DFT results

Q: What does DFT-PBEsol give for the Hf₂ZnN(112̄0) surface (R3̄m) (8.0 Å film)?
A: The computed band gap is 0.00 eV.